First-principles data

HSE03 predicts that a wurtzite CdTe(10$\bar{1}$0) slab (7.9 Å slab) has a conduction band minimum below the vacuum level of 3.6 eV. In experiments on CdTe (cubic, F-43m), the electron affinity is 4.28 eV. WC predicts that orthorhombic Ge2MoSi2Ta (#38) has a theoretical band-gap energy of 0.0 eV. PBE predicts that RhCo$_2$ (P$\bar{3}$m1, trigonal) has a unit-cell edge length a of 2.607 Å, a lattice parameter c of 6.246 Å, a density of 9.975 g/cm^3, a mean nearest-neighbor separation of 2.506 Å and a shortest interatomic contact of 2.456 Å. PBE gives a NbW$_4$(0001) slab (R$\bar{3}$m, rhombohedral) (9.3 Å slab) a WF of 4.2 eV. PBEsol gives a 2H-CuInO$_2$(11$\bar{2}$0) slab (P6$_3$/mmc, hexagonal) (5.0 Å slab) a mean nearest-neighbor separation of 1.878 Å, a slab thickness between the outermost nuclei of 3.266 Å and a shortest interatomic contact of 1.794 Å. PET-OMat-S (machine-learned potential) gives a 3R-AgInO$_2$(11$\bar{2}$0) slab (9.8 Å slab) an E$_{surf}$ of 0.8 J/m2. LDA gives SnPb$_2$Si (P3m1, trigonal) a V/N of 32 Å^3/atom. r2SCAN predicts that a neutral H interstitial in NaHS (P21/m) (36-atom cell, from the pure elements) has a defect formation energy of 2.1 eV.